First-principles data

compound, symmetry, case, method, remark, result
aqueous cleavage of the Si-O bond of Si(CH3)(OH)2-OH (a cluster model of a low-k organosilicate) by OH⁻, -, "3 further explicit waters, etchant at 1 mol/L, associative path", PBE0-D3(BJ)/SMD//B3LYP-D4, this method missed its lab check; the change with temperature is unreliable, log10 of the reaction rate per bond in 1/s from the Eyring equation at 80 °C with 1 M etchant 3.1
"Si0.5Ge0.5(100)-(2×1), with one Cl on each dimer atom", -, "etch step (*Ge)GeCl3 + H(g) → *Ge• + GeHCl3(g) (H• breaking the last Ge-Ge back bond; once the site has reacted with 2 Cl2), at a site with one Ge that starts bonded to Cl at 2.17, Cl at 2.17, Cl at 2.19 and Ge at 2.57 Å, whose 2.57 Å bond breaks, 1.22 nm² cell", HSE06-D3(BJ)//r2SCAN+rVV10, "includes the strain of a crowded layer; its k-points omit Γ, so the gap may be too wide; one random arrangement of the alloy", "theoretical gap between the highest occupied and lowest unoccupied levels of the thin slab before reaction, including surface states 2.02 eV; HOMO level of the slab before the etch step (E_vac = 0) -6.86 eV; LUMO level of the slab before the etch step (E_vac = 0) -4.83 eV; theoretical band gap of the thin slab at the transition state, including surface states 1.90 eV"
cubic cobalt disilicide, Fm-3m, Zr on Si's site near Si on Co's site, DFT (r2SCAN), not checked against measurements, formation energy relative to that of off-center Zr on Co's site -0.31 eV
reactant complex of the gas-phase protolysis MoO2(acac)2 + H2O2 → MoO2(acac)(OOH) + Hacac, -, "singlet; Hacac: acetylacetone (enol), acac: acetylacetonate", PW6B95-D3(BJ)//ωB97X-D3(BJ), not checked against measurements, ΔH_298 with respect to the isolated reactants -39.5 kJ/mol
AlN(10-10) surface passivated with one fluorine atom on every top-layer aluminum and one hydrogen atom on every top-layer nitrogen, -, "etch step *NH + HI(g) → I (on 1 Al) + *NH-H (HI splitting its H-I bond), 0.93 nm² cell", transition-state theory on rev-vdW-DF2//r2SCAN+rVV10, not checked against measurements, log10 of the elementary-step rate per free surface site in s⁻¹ from the gas at p = 1 Torr and T = 25 °C -32.8; log10 of the elementary-step rate per free surface site in s⁻¹ from the gas at p = 1 Torr and T = 250 °C -17.8; log10 of the elementary-step rate per free surface site in s⁻¹ from the gas at p = 1 Torr and T = 600 °C -9.8; log10 of the elementary-step rate constant in s⁻¹ from the adsorbed state at T = 25 °C -28.9; log10 of the elementary-step rate constant in s⁻¹ from the adsorbed state at T = 250 °C -11.6; log10 of the elementary-step rate constant in s⁻¹ from the adsorbed state at T = 600 °C -2.4
wurtzite AlN with Si on 6.25% of the cation sites and compensating vacancies on 2.08% of the cation sites, -, "(0001) film at +2% biaxial strain, one quasi-random Al44Si3N48 cell, uniform polarization reversal through the layered hexagonal structure", HSE06 on r2SCAN+rVV10 geometries, not checked against measurements, switching barrier Eb 269.1 meV per formula unit
the gas-phase dissociative ionization e⁻ + Cr(OAc)3 → Cr(OAc)2 + OAc⁺ (rearranged) + 2 e⁻, -, -, B2GP-PLYP-D3(BJ)//ωB97X-D3(BJ), not checked against measurements, reaction threshold energy from thermochemistry at 0 K 11.07 eV
adsorbate-free ZrN(100), -, "ordered monolayer of the phosphonic acid C6H7O3P (R-PO(OH)2 → RPO3H* + ½ H2, R = phenyl)", rev-vdW-DF2, "not checked against measurements; a small difference, which magnifies errors", "incremental reaction energy per added molecule (3.18 → 3.82 nm⁻², negative if exothermic) -4.3 eV; incremental reaction energy per added molecule (3.82 → 4.77 nm⁻², negative if exothermic) -4.0 eV"
perovskite-structured KTaO3, -, "(110) film at +2% biaxial strain, space group Cmm2, pseudocubic axes a ≤ b", DFT (LDA), "not checked against measurements; the cell is polar, so this may be a frozen ferroelectric's response; the soft mode is very sensitive to the pseudopotentials", polarization estimated from nominal ionic charges 13.3 μC/cm²
orthorhombic iridium monosilicide, Pnma, "Cu substitutional on Si (Cu_{Si}), rich limits set by the pure elements or spontaneous vacancies, ignoring other compounds", DFT (r2SCAN), not checked against measurements, "Cu impurity formation energy in the Ir-rich limit, referenced to bulk Cu 1.18 eV; Cu impurity formation energy in the Si-rich limit, referenced to bulk Cu 2.65 eV"
hydroxylated h-La2O3(0001) slab carrying 10.0 OH groups per nm², -, "band of the Hf-O stretch of O bonded to Hf and three La (mixed with the skeletal bend at La bonded to eight O; one mode per cell) at the reacting site after the step O-HfCl3* + H2O → O-HfCl2(OH)* + HCl (earlier: HfCl4 binds at O-H and loses Cl as HCl), 1.2 nm² cell", r2SCAN+rVV10, such values missed their lab check in r2SCAN+rVV10; one of several forms of this termination; the product may have lower forms, harmonic vibrational wavenumber ν̃ 653 cm⁻¹
the reaction NbCp2* → Nb(cyclo[CCHCHCHCH])(Cp)* + H* on Si-terminated NbSi2(10-12), -, -, harmonic transition-state theory on rev-vdW-DF2, "this method missed its lab check on barriers; an adsorbate's ring lies on the surface, and has nearly left its metal", log₁₀ of the forward rate constant kf (s⁻¹) at 200 °C 11.6; log₁₀ of the forward rate constant kf (s⁻¹) at 300 °C 11.9; log₁₀ of the forward rate constant kf (s⁻¹) at 400 °C 12.2
subsurface interstitial O under the Pt(111) surface, -, "the most weakly bound atom of an adsorbed layer of 4.2 O atoms/nm² (2 per cell), with the others left on the surface, most stable site up to 2.15 Å deep", rev-vdW-DF2, -, vibrational wavenumber of O in the frozen host (lowest of its three modes) 407 cm⁻¹; intermediate frequency among the three frozen-host vibrational modes of the oxygen atom 560 cm⁻¹; highest of three vibrational eigenfrequencies with only the O atom free to move 598 cm⁻¹
reaction Ir(MeCp)(chd)* → Ir(cyclo[C(CH2)CHCHCHCH])(chd)* + H* on Ir(211) precovered with 7.7 O per nm², -, "1.82 nm² cell, chd: 1,3-cyclohexadiene", RPBE//rev-vdW-DF2, it binds differently on the clean surface, difference in gas-referenced transition-state energy between the covered and clean surfaces (covered − clean) 3.12 eV
ordered Hf0.5Zr0.5O2, Pc, "Al substitutional on Hf (Al_{Hf}), net spin 1 μB at charge 0 and 0 μB at charge -1", hybrid DFT (HSE06), the same atoms are lower as another defect; such energies were too low in their lab check, "vertical transition energy for radiative electron capture, initial charge state 0 3.07 eV"
non-crystalline HfO2 on top of a single WSe2 monolayer, -, W atom (bonded to 5 Se at 2.49 to 2.54 Å and 1 W at 3.09 Å; 2.5 Å from the defect's centre; 3.1 Å into the monolayer WSe2 from the other interface) at a Se vacancy (charge -1; spin moment 1 μB; 1.6 Å into the monolayer WSe2 from the interface) in a stack, r2SCAN ΔSCF on HSE06+D3(BJ) geometries, atoms' shifts narrowly missed their lab check; one small model of the interface; the mean of any spin-split line, W 4f core-level shift from the average line within undefected single-layer WSe2 -0.62 eV
amorphous In-Ga oxide (In:Ga = 3:1), -, "O atom (bonded to 3 In and 1 Ga; 3.56 Å from the defect) at an O vacancy (charge 0; the missing O was bonded to 3 In and 1 Ga; nearest metals Ga at 1.6 Å, In at 2.0 Å, In at 2.3 Å, In at 2.7 Å and Ga at 3.4 Å)", HSE06 on r2SCAN geometries, such values missed their lab check; a learned potential made the glass; it may ionize in a larger cell, ¹⁷O quadrupole coupling constant (C_Q) 2.67 MHz
"rupture of the Hf-O bond in Hf(OH)3-OZr(OH)3, a doped or mixed HfO2 cluster model, by HCl (aq)", -, "3 further explicit waters, etchant at 1 mol/L, its parts already together, a path on which the metal first binds the new group", LC-ωPBE-D3(BJ)/SMD//B3LYP-D4, "this method missed its lab check; the change with temperature is unreliable; the metal has fewer neighbors than in many solids, so may react far more easily than its film; the metal may hold too few waters; ωB97M-V's barriers on metals are below measured ones; forms with a further bridge, which can be much lower, were left out", log10(k_Eyring/s⁻¹) per bond at 80 °C with 1 mol/L pre-associated etchant 4.2
interfacial N at coincident Cu(111)/Ti(0001), -, "one solute atom per 0.66 nm², matched at 4:3 surface cells, rotated by 30°, Ti strained by -0.6% and -0.6%", DFT (r2SCAN), "not checked against measurements; an idealized interface, with no sites tried inside the Ti; a lower, rearranged form isn't counted; the conductor would break within itself first", "E_seg^FS, interstitial solute from bulk Cu to the Cu fracture surface (negative = bound) -0.66 eV"
amorphous oxide of In and Zn in the atomic ratio 1:3, -, "H atom (of a hydroxyl; nearest O at 0.974 and 2.13 Å; its O has Zn at 2.07 Å (which has 4 O), In at 2.22 Å (6 O), In at 2.35 Å (6 O)) at interstitial H (charge +1; as a hydroxyl; nearest metals Zn at 2.4 Å, In at 2.5 Å, Zn at 2.5 Å, In at 2.6 Å and Zn at 3.0 Å)", LAK on r2SCAN geometries, "such values missed their lab check, which had only other elements; a learned potential made the glass", electric quadrupole coupling constant C_Q of the ²H nucleus 0.278 MHz; electric field gradient asymmetry parameter 0.03
α-cristobalite SiO2(101) with 4.9 single silanols per nm², -, "reaction O-Pd(acac)* + N2H4 → O-Pd(NHNH2)* + Hacac (co-reactant's ligand exchange; following O-H* + Pd(acac)2 → O-Pd(acac)* + Hacac; the grafted Pd is bonded to one O and one OH of the surface), 1.63 nm² cell", rev-vdW-DF2//r2SCAN+rVV10, "r2SCAN+rVV10 missed its lab check on barriers; a barrierless path may exist; the path ends above the lowest product, and the step's own rise may be far lower", "overall activation energy (maximum energy increase from any state to any later state, including desorption) 2.38 eV"
short-circuited IrO2(100)/Hf0.5Zr0.5O2(001)/IrO2(100) capacitor with a polar Pca2_1 film and O-terminated electrodes, -, "6 cation planes thick, ordered alloy, rutile IrO2 strained to fit the film, abrupt single-domain model, polarization counted from cubic fluorite, polarity named as it started, planes counted from the interface that the polarization points away from", r2SCAN+rVV10, not checked against measurements; the film distorted out of its phase, DOS at the Fermi level in cation layer 1 0.052 per eV per cation; DOS at the Fermi level in cation layer 2 0.0030 per eV per cation; DOS at the Fermi level in cation layer 3 0.00028 per eV per cation; DOS at the Fermi level in cation layer 4 0.00021 per eV per cation; DOS at the Fermi level in cation layer 5 0.0029 per eV per cation; DOS at the Fermi level in cation layer 6 0.048 per eV per cation
MgF2(110), -, "ligand transfer F* + SiCl(CH3)3 → Cl* + SiF(CH3)3, which hands Cl to a top Mg atom (originally bonded to 5 F), 1.58 nm² cell", rev-vdW-DF2//r2SCAN+rVV10, r2SCAN+rVV10 missed its lab check on barriers, "activation energy from the adsorbed state 0.90 eV; transition-state energy relative to the separated reactants 0.05 eV; barrier for the reverse step, starting from the adsorbed products 0.50 eV"
ferroelectric orthorhombic hafnium oxide, -, "Si substitutional on Hf (Si_{Hf}), net spin 0 μB at charge 0 and 1 μB at charge -1, in a metastable form at charge 0", HISS, "the carrier changes its orbital on the way; from an extrapolated curve; such barriers missed their lab check, and real ones can be far lower", "classical electron capture barrier at charge 0 from the configuration coordinate diagram 0.13 eV; Marcus electron-capture barrier, q = 0 0.08 eV"
gas-phase protolysis Ru(acac)2(CO)2 + CH3CH(CH3)OH → Ru(CH3CH(CH3)O)(acac)(CO)2 + Hacac, -, "Hacac: acetylacetone (enol), acac: acetylacetonate", ωB97X-D3(BJ), -, R_Ru–O (reacting bond in reactant 1) 2.05 angstrom; Mayer's bond order for the reacting ruthenium-oxygen bond in the first-listed reactant 0.96; Hirshfeld charge of Ru in the first reactant 0.45 e; second reactant's reacting H–O bond length 0.96 angstrom; Mayer bond order of the reacting H-O bond in the second reactant 0.98
"N(CH3)2* → CH3NCH2* + H* on O-precovered, Si-terminated Mo3Si(110) (11.8 O/nm²)", -, 1.35 nm² cell, rev-vdW-DF2, this method missed its lab check on clean surfaces' barriers; the surface itself rearranges; the layer has a lower arrangement that the search missed, "forward barrier Ea,fwd, referenced to the adsorbed reactant 1.05 eV"
cubic ordered Mg0.25Zn0.75Se, P-43m, "As substitutional on Se (As_{Se}), an ordered alloy", DD-RSH-CAM, a charge may not be stable; this method missed its lab check, (3+/2+) triple donor level above the valence band 0.20 eV; (3+/2+) triple donor level below the conduction band 3.17 eV; (2+/1+) double donor level above the valence band 0.38 eV; (2+/1+) double donor level below the conduction band 2.99 eV
gas-phase ligand-exchange reaction ZrHF3 + SiH4 → ZrH2F2 + SiH3F, -, -, CCSD(T)//ωB97X-D3(BJ), not checked against measurements, H(products) − H(reactants) at 298 K 108.9 kJ/mol
amorphous oxide with a metal composition of In:Ga:Zn = 5:1:3, -, "In atom (bonded to 5 O; 3.76 Å from the defect) at an O vacancy holding two H (charge 0; as two H on metals; the missing O was bonded to 2 In and 2 Zn; nearest metals In at 2.1 Å, Zn at 2.3 Å, In at 2.4 Å, Zn at 2.6 Å and Zn at 3.7 Å)", LAK on r2SCAN geometries, "such values missed their lab check, which had only other elements; a learned potential made the glass", quadrupole coupling constant C_Q of ¹¹⁵In 164 MHz
NH adsorbed on a (211) rhodium surface already carrying 9.4 NH per square nanometer, -, 1.07 nm² cell, RPBE//rev-vdW-DF2, the same calculation in rev-vdW-DF2 missed its lab check on clean surfaces, ΔEf [NH3(g)/H2(g) reference] 1.64 eV; adsorption energy penalty vs. the clean surface (positive = weaker binding) 1.39 eV
wurtzite GaN, P63mc, "Si on Ga's site next to a vacancy of Ga, charge 0, C1 symmetry, local vibrational mode: the 6th highest of 7, in a phonon gap", DFT (r2SCAN), the ground state's spin is unsure, vibration angle of the defect's Si atom with respect to the c-axis 69 deg
"tetragonal (P42/nmc) HfO2 co-doped with Y on 12.5% and Ge on 6.25% of the cation sites, with compensating vacancies on 3.12% of the O sites", -, "stress-free, one quasi-random Hf26Y4Ge2O62 cell", hybrid DFT (HSE06), "not checked against measurements; the tetragonal cell is distorted, and is tetragonal only on average", theoretical E_gap (counting any defect levels) 6.07 eV